DFT results

Ir on Mo's site in free-standing monolayer 2H-MoS2 / r²SCAN+rVV10 (remark: a lower bound, as the guest's own compounds aren't counted; not checked against measurements) / neutral dopant formation energy in Mo-rich conditions with fcc Ir as the dopant reference 4.37 eV / neutral dopant formation energy in S-rich conditions with fcc Ir as the dopant reference 1.60 eV
Nb_W + H adatom pair in a suspended 2H-WS2 monolayer / HSE06 hybrid DFT (remark: the same atoms are lower as another defect; a lower bound, as the guest's own compounds aren't counted; not checked against measurements) / neutral defect formation energy under W-rich conditions (Nb referenced to bcc Nb, H to H2 gas) -0.42 eV / neutral defect formation energy under S-rich conditions (Nb referenced to bcc Nb, H to H2 gas) -3.16 eV
Cl on Se's site beside Cl on Se's site in the same plane in free-standing monolayer 2H-WSe2 / HSE06 hybrid DFT (remark: a lower bound, as the guest's own compounds aren't counted; not checked against measurements) / neutral-state formation energy, W-rich, relative to Cl2 gas for Cl 0.69 eV / neutral-state formation energy, Se-rich, relative to Cl2 gas for Cl 2.64 eV